First-principles data

Crystal  Symmetry  System  Method  Result
CoCuAs2P2  P-1  2 + 2 superlattice  DFT (PBEsol)  density of states within about 0.4 eV of the Fermi level 0.324 states/eV per atom
Nb$_{2}$CN  #166  -  WC  density of states within about 0.4 eV of the Fermi level 0.455 states/eV per atom
GaNiZn$_{2}$Sb$_{2}$  #115  periodic 1/1 multilayer  DFT (PBE)  density of states within about 0.4 eV of the Fermi level 0.395 states/eV per atom
fcc La  -  -  RPBE  density of states within about 0.4 eV of the Fermi level 1.700 states/eV per atom; Drude plasma energy (mean over directions) 4.986 eV; resistivity times mean free path, ρλ (mean over directions) 8.684 10⁻¹⁶ Ω m²
W$_{2}$CrMoN$_{4}$  #187  periodic 2/2 multilayer  DFT (PBEsol)  density of states within about 0.4 eV of the Fermi level 0.488 states/eV per atom
ZrTi$_{2}$VGe$_{4}$  #47  -  r2SCAN+rVV10  density of states within about 0.4 eV of the Fermi level 0.540 states/eV per atom
RuPtIr2Co2  Pm  2 + 2 superlattice  DFT (LDA)  density of states within about 0.4 eV of the Fermi level 1.230 states/eV per atom; spin polarisation near the Fermi level -10.87 %; largest spin moment on one atom 1.311 μB
TiMoN$_{2}$  #187  -  DFT (PBEsol)  density of states within about 0.4 eV of the Fermi level 0.335 states/eV per atom
ordered Hf$_{1.5}$Zr$_{0.5}$SiN  #6  -  LAK  density of states within about 0.4 eV of the Fermi level 0.351 states/eV per atom
V4C2AsP  P-6m2  1 + 1 superlattice  WC  density of states within about 0.4 eV of the Fermi level 0.527 states/eV per atom
ZrSnS4  C2/m  -  PBE+D3(BJ)  density of states within about 0.4 eV of the Fermi level 0.117 states/eV per atom
ZrTiSiGe  Pm  -  DFT (PBE)  density of states within about 0.4 eV of the Fermi level 0.399 states/eV per atom
ordered WTaS$_{1.5}$Te$_{1.5}$Se  #156  -  rVV10  density of states within about 0.4 eV of the Fermi level 0.495 states/eV per atom
TiNbCu$_{2}$Al$_{4}$  #115  -  DFT (PBE)  density of states within about 0.4 eV of the Fermi level 0.763 states/eV per atom
IrPt  #187  periodic 1/1 multilayer  DFT (PBE)  density of states within about 0.4 eV of the Fermi level 1.636 states/eV per atom
AlInMnNi  #99  periodic 1/1 multilayer  DFT (PBE)  density of states within about 0.4 eV of the Fermi level 0.544 states/eV per atom; spin polarisation near the Fermi level -10.30 %; largest spin moment on one atom 2.737 μB